First-principles data

GeSi5N8 (space group I-4, No. 82), neutral hydrogen in an interstitial position, 28-atom cell, from the pure elements; PBEsol+D3(BJ) (remark: doubtful: it includes the strain energy of another functional's geometry); defect formation enthalpy ΔH_f 2.3 eV
Zn2GaAl3O8 (space group Cm, No. 8), neutral vacant zinc site (site 2 of 2), 28-atom cell, from the pure elements; DFT (r2SCAN) (remark: doubtful: it includes the strain energy of another functional's geometry); defect formation enthalpy ΔH_f 6.2 eV
Cd3ZnS4 (space group P-43m), neutral Zn vacancy, 32-atom cell, from the pure elements; DFT-PBE (remark: doubtful: it includes the strain energy of another functional's geometry); defect formation enthalpy ΔH_f 4.1 eV
In4Ga3P6As (space group Cm, No. 8), neutral phosphorus on the indium site (site 3 of 4), 28-atom cell, from the pure elements; DFT-PBEsol; defect formation enthalpy ΔH_f 2.1 eV
WMoS2Se2 (space group P1), neutral S vacancy (site 3 of 4), 24-atom cell, from the pure elements; rev-vdW-DF2 (remark: doubtful: it includes the strain energy of another functional's geometry); defect formation enthalpy ΔH_f 3.5 eV
InGaAsSb (space group P3m1, No. 156), neutral vacant arsenic site (next to 1 Ga and 3 In), 32-atom cell, from the pure elements; PBE+D3(BJ) (remark: doubtful: it includes the strain energy of another functional's geometry); defect formation enthalpy ΔH_f 2.3 eV
GdInN2 (space group R-3m), neutral Gd-on-In antisite, 28-atom cell, from the pure elements; SevenNet-l3i5 (machine-learned potential); defect formation enthalpy ΔH_f -3.1 eV
MoSi3C4 (space group P3m1), neutral C interstitial, 32-atom cell, from the pure elements; DFT-PBE; defect formation enthalpy ΔH_f 1.9 eV
GeBrI (space group P3m1, No. 156), neutral vacant bromine site, 27-atom cell, from the pure elements; DFT (r2SCAN) (remark: doubtful: it includes the strain energy of another functional's geometry); defect formation enthalpy ΔH_f 2.7 eV
Hf4Se3Te5 (space group P3m1), neutral Se interstitial, 36-atom cell, from the pure elements; PBE+D3(BJ); defect formation enthalpy ΔH_f 1.6 eV
cubic perovskite rubidium magnesium fluoride (space group Pm-3m, No. 221), neutral vacant magnesium site, 40-atom cell, from the pure elements; PBE+D3 (remark: doubtful: it includes the strain energy of another functional's geometry); defect formation enthalpy ΔH_f 12.7 eV
InGaP2 (space group R-3m), neutral Ga-on-P antisite, 28-atom cell, from the pure elements; DFT (r2SCAN); defect formation enthalpy ΔH_f -0.1 eV
Al6C3N2 (space group R-3m), neutral C vacancy (4-fold site), 33-atom cell, from the pure elements; DFT (LDA) (remark: doubtful: it includes the strain energy of another functional's geometry); defect formation enthalpy ΔH_f 2.4 eV
orthorhombic perovskite barium titanate, neutral vacant titanium site, 30-atom cell, from the pure elements; DFT-PBEsol; defect formation enthalpy ΔH_f 14.5 eV
NaLiTaNbO6 (space group R3), neutral Li vacancy, 40-atom cell, from the pure elements; DFT (r2SCAN); defect formation enthalpy ΔH_f 5.9 eV
VSnTe4 (space group P2/m, No. 10), neutral vacant vanadium site, 24-atom cell, from the pure elements; rVV10; defect formation enthalpy ΔH_f 1.9 eV